DFT results

PET-OMat-S (machine-learned potential) run on orthorhombic Hg2Cs4AsSb (space group Amm2) finished: energy of formation = -0.30 eV per atom